First-principles data

According to r2SCAN-D4//ωB97X-D3(BJ), the gas-phase reaction e + Si2H5Cl → SiH2ClSiH2 + H⁺ + 2e (parent molecule: chlorodisilane) (remark: not checked against measurements) has a thermochemical threshold energy at 0 K of 17.17 eV.